With r²SCAN, we obtain for Mn2Co4Al3In3 (space group No. 139) (remark: doubtful: two programs disagree under PBEsol) a calculated density of 7.458 g/cm3, a mean nearest-neighbour (NN) spacing of 2.595 Å, a unit-cell parameter a of 4.215 Å and a c of 19.32 Å. With HSE06+D3(BJ), we obtain for TaWMo2S8 (space group P3m1) an average volume per atom of 17.0 Å³/atom.